First-principles data

formula; theory; remark; length of the breaking Pt-C bond in the transition state [Å]; d_TS(C-H), forming bond [Å]; magnitude of the imaginary vibrational wavenumber at the saddle point, slab kept rigid [cm⁻¹]; net adsorbate charge at the transition state from Bader analysis [e]; ZPE difference between transition state and initial state [eV]
the reaction Pt(Cp)* + H* → Pt* + CpH* on Pt(111); rev-vdW-DF2; "the saddle is only one stage's, and another may be higher; DFT didn't follow the whole path"; 2.14; 1.80; 125; 0.22; -0.02